DFT results

At the WC level, CsLi₂SbBr₆ (space group R3̄, No. 148) shows an electron band mass of 0.76 m₀.
According to MGGAC, NaCuC₂ (space group P4/mmm, No. 123) has an electron band mass of 0.36 m₀.
According to GGA-PBEsol, FrTl2NbSe4 (space group I-42m) has an electron band mass of 0.95 m₀.
At the LAK level, LaYNb₂O₈ (space group I4̄, No. 82) (remark: doubtful) shows an electron band mass of 3.74 m₀.
According to HSE, Rb₂KTcO₄ (space group I4̄, No. 82) has an electron band mass of 1.53 m₀.
At the HSE06+D3(BJ) level, BiSbS2Br2 (space group P-1) shows an electron band mass of 0.29 m₀.
According to vdW-DF2, YNbS₄ (space group P2/c, No. 13) has an electron band mass of 1.20 m₀.
At the rVV10 level, Sr₄SeSBr₄ (space group C2/m, No. 12) (remark: doubtful) shows an electron band mass of 0.71 m₀.
At the DFT-LDA level, CaMg2P2 (space group P-3m1) shows an electron band mass of 0.39 m₀.
According to GGA-PBEsol, NaZnAsO4 (space group I-4) has an electron band mass of 0.44 m₀.
At the HSE06+D3(BJ) level, Hf₂ZrSSe₅ (space group P3m1, No. 156) shows an electron band mass of 0.45 m₀.
At the HISS level, In₃AlAsSb₃ (space group R3m, No. 160) shows an electron band mass of 0.06 m₀.
At the r²SCAN level, La₄S₄TeSe (space group C2/m, No. 12) shows an electron band mass of 0.74 m₀.
According to HSE, PbSnSTe (space group C2/m, No. 12) (remark: doubtful) has an electron band mass of 0.12 m₀.
At the rMS-RPBEl level, Ba₄Te₃O (space group Pm3̄m, No. 221) shows an electron band mass of 0.41 m₀.
At the HSE level, ScInS₂ (space group R3̄m, No. 166) shows an electron band mass of 0.67 m₀.